Calculated properties

| Compound | Space group | Case | Functional | Mean transverse strain [%] |
|---|---|---|---|---|
| TiSn3S7Te | P3m1, No. 156 | -1.2% [11-20] uniaxial strain | r2SCAN+rVV10 | 0.323 |